Calculated properties

r²SCAN gives SrIn2Ga [No. 38] an interband contribution to ε_2 at 0.5 eV of 66, an interband contribution to ε_2 at 0.75 eV of 54, an interband contribution to ε_2 at 1 eV of 46, an interband contribution to ε_2 at 1.25 eV of 35, an interband contribution to ε_2 at 1.5 eV of 26 and an interband contribution to ε_2 at 2 eV of 30.
r²SCAN gives Sc3RuPt2Ga3 [No. 189] an interband contribution to ε_2 at 0.5 eV of 57, an interband contribution to ε_2 at 0.75 eV of 46, an interband contribution to ε_2 at 1 eV of 34, an interband contribution to ε_2 at 1.25 eV of 25, an interband contribution to ε_2 at 1.5 eV of 16 and an interband contribution to ε_2 at 2 eV of 14.
r²SCAN predicts that Ba2RhPdZn6 [No. 225] has an interband contribution to ε_2 at 3 eV of 12 and an interband contribution to ε_2 at 5 eV of 5.7.
r²SCAN predicts that CaAgAu2Ga [I-4m2] has an interband contribution to ε_2 at 3 eV of 4.9 and an interband contribution to ε_2 at 5 eV of 4.7.
r²SCAN gives RhPt3Ge4 [No. 6] an interband contribution to ε_2 at 0.5 eV of 22, an interband contribution to ε_2 at 0.75 eV of 16, an interband contribution to ε_2 at 1 eV of 17, an interband contribution to ε_2 at 1.25 eV of 16, an interband contribution to ε_2 at 1.5 eV of 19 and an interband contribution to ε_2 at 2 eV of 18.
r²SCAN predicts that Ti2Co2Pd [P4/mbm] has an interband contribution to ε_2 at 3 eV of 25 and an interband contribution to ε_2 at 5 eV of 8.9.
r²SCAN predicts that V2MoCr [No. 123] has an interband contribution to ε_2 at 3 eV of 26 and an interband contribution to ε_2 at 5 eV of 12.
r²SCAN predicts that Y8CO4N3 [No. 166] has an interband contribution to ε_2 at 0.5 eV of 1.8, an interband contribution to ε_2 at 0.75 eV of 0.58, an interband contribution to ε_2 at 1 eV of 0.31, an interband contribution to ε_2 at 1.25 eV of 0.40, an interband contribution to ε_2 at 1.5 eV of 0.59 and an interband contribution to ε_2 at 2 eV of 0.50.